First-principles data

ZrSi7C3Ge5 in R3m was studied in HSE, where its DOS near E_F (about ±0.4 eV) equals 0.114 states/eV per atom.
cubic LiGa3 in Pm-3m was studied in r2SCAN+SOC, where its DOS near E_F (about ±0.4 eV) equals 0.276 states/eV per atom.
monoclinic TiMo3SSe7 in Cm was studied in LDA, where its DOS near E_F (about ±0.4 eV) equals 0.376 states/eV per atom.
Within PBEsol+U, tetragonal U4Te3O4 in I4/mmm (remark: doubtful) is found to have a DOS near E_F (about ±0.4 eV) of 0.604 states/eV per atom and a spin polarization near the Fermi level of 88.87 %.
Within r²SCAN, NbP in Pnma is found to have a DOS near E_F (about ±0.4 eV) of 0.473 states/eV per atom, an isotropic shear modulus μ (Hill approximation) of 102.6 GPa, a modulus of elasticity (Hill average) of 260.7 GPa, a VRH Poisson's ratio of 0.271, a longitudinal sound speed in the polycrystalline material of 6.937 km/s and a v_t (polycrystal) of 3.890 km/s.
Within HSE, G-phase MnAl12 is found to have a DOS near E_F (about ±0.4 eV) of 0.197 states/eV per atom.
Within r²SCAN, tetragonal In5AlP2As4 in P4mm ([110] axis strained uniaxially by +1%) is found to have a DOS near E_F (about ±0.4 eV) of 0.418 states/eV per atom.
rhombohedral MgMnCo2 in R-3m (in the unit cell of MgMnRh2) was studied in HSEsol, where its DOS near E_F (about ±0.4 eV) equals 0.351 states/eV per atom, its spin polarization near the Fermi level equals -22.16 % and its maximum site-projected spin moment equals 4.298 μB.
Within GGA-PBEsol, tetragonal ordered Hf0.5Ti0.5Pd2 in P4/mmm is found to have a DOS near E_F (about ±0.4 eV) of 0.608 states/eV per atom and an energy relative to the ordered Cmmm structure of 1.787 meV/atom.
Within r2SCAN+rVV10, cubic La3Cu4Sn4 in I-43m is found to have a DOS near E_F (about ±0.4 eV) of 0.574 states/eV per atom.
orthorhombic Ta11Cr in Cmmm (biaxial ε_∥ = -0.8%, (100) plane) was studied in r²SCAN, where its DOS near E_F (about ±0.4 eV) equals 1.192 states/eV per atom, its elastic strain energy equals 1.698 meV/atom and its mean biaxial stress (tension positive) equals -2.101 GPa.
Within HSE, rhombohedral Au3PdSn3 in R-3 is found to have a DOS near E_F (about ±0.4 eV) of 0.330 states/eV per atom.
orthorhombic Hf3Zr2MnGaSb2 in Amm2 (ferromagnetic order) was studied in GGA-PBEsol, where its DOS near E_F (about ±0.4 eV) equals 0.606 states/eV per atom, its spin polarization near the Fermi level equals 15.62 % and its maximum site-projected spin moment equals 3.643 μB.
Within r²SCAN, Mo2AsN in Pmm2 is found to have a DOS near E_F (about ±0.4 eV) of 0.595 states/eV per atom.
Within BEEF-vdW, La6PAs5 in C2/m (+3% shear strain between [001] and [010]) is found to have a DOS near E_F (about ±0.4 eV) of 0.136 states/eV per atom, an elastic strain energy of 3.394 meV/atom and a shear stress of 1.216 GPa.
Within r2SCAN+SOC, ZrNbC2 in P-3m1 is found to have a DOS near E_F (about ±0.4 eV) of 0.265 states/eV per atom.
Within r²SCAN, monoclinic Cr2TiTaN4 in Cm is found to have a DOS near E_F (about ±0.4 eV) of 0.287 states/eV per atom and a maximum site-projected spin moment of 2.488 μB.
cubic ordered RuSi1.5Ge0.5 in Pn-3m (in the unit cell of Co2Si3Ge) was studied in MS-PBEl, where its DOS near E_F (about ±0.4 eV) equals 0.511 states/eV per atom.
Within HSE06+D3(BJ), monoclinic Sn3TaTeSe7 in Pm is found to have a DOS near E_F (about ±0.4 eV) of 0.169 states/eV per atom.
Ir2ZnAl in Pm-3m was studied in WC (remark: doubtful), where its DOS near E_F (about ±0.4 eV) equals 0.274 states/eV per atom.
Within MS-B86bl, La3Ni2N6 in I4/mmm (at 1.5 GPa) (remark: doubtful: the average over energy may be far from the value at the Fermi level itself, and can even change the other way) is found to have a DOS near E_F (about ±0.4 eV) of 0.507 states/eV per atom.
monoclinic ordered Ta0.5Nb0.5S2 in Cm was studied in vdW-DF-cx, where its DOS near E_F (about ±0.4 eV) equals 0.652 states/eV per atom.
Within HSE, monoclinic SrCa3Ru2Ga2 in Cm (+1.12% shear deformation between [010] and [100]) is found to have a DOS near E_F (about ±0.4 eV) of 0.551 states/eV per atom, an elastic strain energy of 0.176 meV/atom and a shear stress of 0.176 GPa.
monoclinic TiHf2NbO8 in Cm ([001] axis strained uniaxially by +2.4%) was studied in revTPSS (remark: doubtful: the average over energy may be far from the value at the Fermi level itself, and can even change the other way), where its DOS near E_F (about ±0.4 eV) equals 0.508 states/eV per atom.
Within r2SCAN-L, monoclinic Cu2Al9 in P21/c is found to have a DOS near E_F (about ±0.4 eV) of 0.336 states/eV per atom.
ScCu2O4 in I41/a (on the lattice of GdCu2O4) was studied in GGA-PBEsol, where its DOS near E_F (about ±0.4 eV) equals 0.427 states/eV per atom, its spin polarization near the Fermi level equals 24.86 %, its isotropic shear modulus μ (Hill approximation) equals 25.48 GPa, its modulus of elasticity (Hill average) equals 70.39 GPa, its elastic modulus C11 equals 172.0 GPa and its elastic modulus C12 equals 75.98 GPa.
monoclinic Mg2NbO3 in C2/m was studied in r²SCAN (remark: doubtful: a missing or small moment may come from starting with too little spin, or none), where its DOS near E_F (about ±0.4 eV) equals 0.324 states/eV per atom.
hexagonal TaW3Se8 in P-6m2 (biaxial ε_∥ = -0.8%, (0001) plane) was studied in rev-vdW-DF2, where its DOS near E_F (about ±0.4 eV) equals 0.238 states/eV per atom, its elastic strain energy equals 1.877 meV/atom and its mean biaxial stress (tension positive) equals -1.736 GPa.
Within SCAN+rVV10, Hf4ZrS9Te in P3m1 (+1% biaxial strain in the (0001) plane, other dimensions held) is found to have a DOS near E_F (about ±0.4 eV) of 0.192 states/eV per atom.
orthorhombic URh2Ga2 in Fmmm was studied in LDA, where its DOS near E_F (about ±0.4 eV) equals 1.754 states/eV per atom and its maximum site-projected spin moment equals 1.889 μB.
Within GGA-PBEsol, monoclinic Fe2Pd5 in C2/c ([010] axis strained uniaxially by -2.4%) is found to have a DOS near E_F (about ±0.4 eV) of 0.850 states/eV per atom, a spin polarization near the Fermi level of -53.82 %, a maximum site-projected spin moment of 3.129 μB, an elastic strain energy of 4.824 meV/atom and a uniaxial stress (+ tensile, − compressive) of -4.726 GPa.
Li3CdSc8Ni4 in I4/mmm was studied in GGA-PBEsol, where its DOS near E_F (about ±0.4 eV) equals 0.853 states/eV per atom.